formula  case  functional  length of the new C-Mg bond in the product [Å]
MgCl2(10-14)  ligand transfer Cl* + Al(CH3)3 → CH3* + AlCl(CH3)2, which hands CH3 to a top Mg atom (originally bonded to 5 Cl), 1.56 nm² cell  r2SCAN+rVV10  2.24